Simulation summary

1. TaO2, sheet: DFT (PBE) (remark: without LO-TO splitting) maximum zone-center phonon frequency (no LO-TO splitting) 591 1/cm
2. cubic perovskite caesium lead fluoride, -1% uniaxial deformation along [001]: DFT (PBEsol) computed band gap 2.5 eV